Q: What does DFT-HSE06 give for V_N near the Al₂O₃/GaN(0001) interface (d = 4.1 Å from interface 1 into GaN, (0001) Ga-face of GaN abutting Al₂O₃, NN: 4 Ga) (remark: one site in one model; a metastable level; this method missed its lab check)?
A: The vertical transition level relative to the valence band maximum of GaN, q = +2 → +1 is 1.41 eV, the Franck-Condon relaxation energy in charge state +1 after the vertical transition from +2 is 0.96 eV, the vertical transition level relative to the valence band maximum of GaN, q = +1 → +2 is -0.43 eV, the Franck-Condon relaxation energy in charge state +2 after the vertical transition from +1 is 0.88 eV and the ΔQ (+2/+1) is 3.8 amu^½ Å.

Q: What does DFT-HSE06 give for V_N near the SiO₂/GaN(11̄00) interface (in GaN, 1.8 Å from interface 2, bonded to 4 Ga atoms) (remark: one site in one model; one charge is only metastable; the defect moves or rebonds away from this site; a charge may be bound only by the small cell; this method missed its lab check; includes rebonding)?
A: The vertical transition level relative to the valence band maximum of GaN, q = +3 → +2 is 2.23 eV, the Franck-Condon relaxation energy in charge state +2 after the vertical transition from +3 is 2.95 eV and the ΔQ (+3/+2) is 10.3 amu^½ Å.

Q: What does DFT-HSE06 give for a Ga dangling bond (backed by three N) near the interface of Si3N4 on the polar faces of GaN (0.6 Å into the GaN from interface 1, the Ga face, (0001), of GaN against Si3N4) (remark: one site in one model; this method failed its lab check on Si and SiC)?
A: The vertical transition level relative to the valence band maximum of GaN, q = 0 → -1 is 3.80 eV, the Franck-Condon relaxation energy in charge state -1 after the vertical transition from 0 is 0.69 eV, the vertical transition level relative to the valence band maximum of GaN, q = -1 → 0 is 2.24 eV, the Franck-Condon relaxation energy in charge state 0 after the vertical transition from -1 is 0.87 eV and the ΔQ (0/-1) is 2.8 amu^½ Å.

Q: What does DFT-HSE06 give for an N vacancy in the interfacial region of pseudomorphic Al₀.₅Ga₀.₅N on GaN(0001) (interface 1: Ga-polar GaN(0001) in contact with Al₀.₅Ga₀.₅N, site 1.0 Å into Al₀.₅Ga₀.₅N with 1 Al and 3 Ga neighbours) (remark: one site in one model; this method missed its lab check)?
A: The vertical transition level relative to the valence band maximum of GaN, q = +1 → 0 is 3.87 eV, the Franck-Condon relaxation energy in charge state 0 after the vertical transition from +1 is 0.71 eV, the vertical transition level relative to the valence band maximum of GaN, q = 0 → +1 is 2.31 eV, the Franck-Condon relaxation energy in charge state +1 after the vertical transition from 0 is 0.85 eV and the ΔQ (+1/0) is 3.0 amu^½ Å.